formula	symmetry	system	theory	remark	result
amorphous indium zinc oxide (1:5 In:Zn) with one O replaced by F	-	at an O site originally bonded to Zn at 1.96 Å, Zn at 1.99 Å, Zn at 2.01 Å, Zn at 2.09 Å, Fermi level at the conduction band minimum, against ½F2 and ½O2	HSE06	a learned potential made the glass; not checked against measurements; one site in one model	formation energy (charge +1) -1.06 eV
amorphous HfO2 with 6.7 OH per nm²	-	reaction C3H7O* + H* → iPrOH at a full inhibitor layer of isopropanol (bound by iPrOH + OH* → C3H7O* + H2O; 5.0 per nm²), 1.19 nm² cell	transition-state theory on optB88-vdW//r2SCAN+rVV10	r2SCAN+rVV10 missed its lab check on layers' densities and losses; one patch of a glass that a learned potential made; the loss may only thin the layer	log10 of the net rate per site in s⁻¹, ignoring competing reactions (150 °C) 5.5; log10 of the net rate per site in s⁻¹, ignoring competing reactions (250 °C) 7.9; log10 of the net rate per site in s⁻¹, ignoring competing reactions (350 °C) 9.4; log10 of the net rate per site in s⁻¹, ignoring competing reactions (450 °C) 10.2
near-interface N dangling bond back-bonded to three Ga for Si$_{3}$N$_{4}$ on polar GaN faces	-	0.9 Å into the GaN from interface 2, the N face, (000-1), of GaN against Si3N4, total charge 0, reaction: N-H + H′2 → N-H′ + HH′	HSE06 + transition-state theory with a kT/h prefactor	one path at one site in one model; more than one step, with one saddle converged; not checked against measurements	log10 of the zero-point-corrected forward rate per second (at 125 °C) -13.3; log10 of the zero-point-corrected forward rate per second (at 400 °C) -2.3; log10 of the zero-point-corrected reverse rate per second (at 125 °C) -4.3; log10 of the zero-point-corrected reverse rate per second (at 400 °C) 3.0
TiN (100) surface, bare before adsorption, with 5.6 × 10¹⁴ F atoms/cm² adsorbed	-	0.71 nm² cell	r2SCAN+rVV10	from a provisional projection	mean ICOHP of the intact back bonds to N before the modification (surface Ti bonded to 1 F of the added atoms) -3.52 eV; mean ICOHP of the intact back bonds to N after the modification (surface Ti bonded to 1 F of the added atoms) -2.94 eV
nonpolar orthorhombic Pbcn polymorph of HfO$_{2}$ at cation fractions of 6.25% Lu and 6.25% Ta	-	stress-free, one quasi-random Hf28Lu2Ta2O64 cell	PBEsol	not checked against measurements	shortest edge of the pseudocubic cell 4.908 Å; middle edge of the pseudocubic cell 5.204 Å; longest edge of the pseudocubic cell 5.723 Å
gas-phase ion-pair formation e⁻ + ZnMe(NCO) → ZnMe⁺ + NCO⁻ + e⁻	-	-	PBE0-D3(BJ)//ωB97X-D3(BJ)	not checked against measurements	thermochemical threshold energy at 0 K 8.42 eV
Si$_{32}$P$_{4}$O$_{74}$ supercell representing PSG with Si/P = 8	-	reaction P-O + H2 → P-H + H-O of one molecule with one P-O bond, at one 1.55 Å bond picked as typical, with the attacked P bonded to 4 O, and the leaving O to 1 P and 1 Si at an angle of 145° to the bond	r2SCAN+rVV10	this method missed its lab check on reaction energies; the glass is a bond-switching model	free energy of reaction (each gas at 1 bar, 25 °C) 0.98 eV; free energy of reaction (each gas at 1 bar, 400 °C) 1.45 eV; free energy of reaction (each gas at 1 bar, 900 °C) 2.07 eV
4H-SiC	P63mc	Mg migration by the interstitial mechanism, path: the lowest for long-range travel within one plane, charge +2	HSE06	not checked against measurements	migration barrier 2.57 eV; migration volume (positive if pressure raises the barrier) 4.0 Å³; slope of the migration barrier with tensile biaxial strain in the (001) plane 87 meV/%; slope of the migration barrier with tensile strain under uniaxial stress along [100] (minimum over orientations) 19 meV/%; slope of the migration barrier with tensile strain under uniaxial stress along [100] (maximum over orientations) 62 meV/%
(101)-oriented α-cristobalite SiO$_{2}$ with a single-silanol surface concentration of 4.9 × 10¹⁴ cm⁻²	-	C atom (in C2H8NSi; bonded to 2 H, N and C) of the adsorbed product of the step O-SiH2(NEt2)* → O-SiH2(NHEt)* + CH2=CH2 (earlier: SiH2(NEt2)2 binds at O-H and loses NEt2 as HNEt2), coverage 0.61 per nm²	PBEsol ΔSCF on r2SCAN+rVV10 geometries	its lab check passed, but had no case like this; the product may have lower forms	core-level C 1s binding energy (from the vacuum level of the adsorbate-free surface, calibrated to one measured line) 291.69 eV
Si2N2O	Cmc21	interstitial H next to interstitial H, charge +1, spin 1/2, about C1 symmetry, nucleus: N with 1 H at 1.06 Å and 3 Si at 1.82 to 1.84 Å, 2.55 Å from the atom with the most spin	DD-PBE0 on HSE06 geometries	this charge is never the stable one	isotropic ¹⁴N hyperfine coupling a 11.6 MHz; axial ¹⁴N hyperfine coupling b (A∥ = a + 2b) 3.49 MHz; quadrupole coupling eQVzz/h of ¹⁴N 1.21 MHz; net spin on the atom (in its Voronoi cell) 0.053 electrons
CH$_{3}$C(CH$_{2}$)(O)C(CH)CH$_{2}$* + O* -> CH$_{3}$C(CH)(O)C(CH)CH$_{2}$* + OH* on Ru (10-11)	-	-	harmonic transition-state theory on r2SCAN+rVV10//rev-vdW-DF2	the same calculation in rev-vdW-DF2 missed its lab check on barriers	log10 of the forward rate constant in s⁻¹ (200 °C, per site at unit coverages) -4.1; log10 of the forward rate constant in s⁻¹ (300 °C, per site at unit coverages) -1.1; log10 of the forward rate constant in s⁻¹ (400 °C, per site at unit coverages) 1.1; log10 of the backward rate constant in s⁻¹ (300 °C, per site at unit coverages) 3.3
non-crystalline SiCN hydrogenated to 39 at.% H (cell formula Si$_{36}$N$_{22}$C$_{28}$H$_{54}$)	-	reaction Si-N + HBr → Si-Br + H-N of one molecule with one Si-N bond, at one 1.76 Å bond picked for a low transition state, with the attacked Si bonded to 1 H, 1 N and 2 C, and the leaving N to 3 Si at angles of 112° and 128° to the bond	r2SCAN+rVV10	the glass is a bond-switching model	zero-point correction to the reaction energy (from the free gas and the empty glass) 0.16 eV
rutile stannic oxide	-	substitutional Ga on the Sn site (Ga$_\text{Sn}$), charge 0, spin 1/2, about C2v symmetry, nucleus: Sn with 6 O at 2.05 to 2.09 Å, 3.72 Å from the atom with the most spin, mean of 2 alike	PBEsol on HSE06 geometries	-	net spin on the atom (in its Voronoi cell) -0.001 electrons
single gas-phase pair of neutral Te and Pb atoms	-	lowest electronic state found, head-on collision, by centre-of-mass energy	scalar-relativistic ωB97M-V	not checked against measurements; lacks spin-orbit coupling, which matters here	distance of closest approach (at 1 eV) 2.040 Å; distance of closest approach (at 3 eV) 1.967 Å; distance of closest approach (at 10 eV) 1.807 Å; distance of closest approach (at 30 eV) 1.585 Å; distance of closest approach (at 100 eV) 1.302 Å
an extra Ag atom in amorphous TiN	-	relaxed from the largest voids, mean over sites	PBEsol on r2SCAN geometries	the same calculation in r2SCAN missed its lab check; a learned potential made the glass; the glass settled further at some sites; other atoms move most in some hops; single hops understate the barrier to diffusion	barrier of the easiest single hop 1.86 eV; solution energy at the easiest hop's saddle (against bulk Ag) 3.53 eV
gas-phase ion-pair formation e⁻ + IrCp(CO)(PH3) → IrCp(CO)⁻ + PH3⁺ + e⁻	-	-	ωB97M-V//ωB97X-D3(BJ)	not checked against measurements	thermochemical threshold energy at 0 K 10.73 eV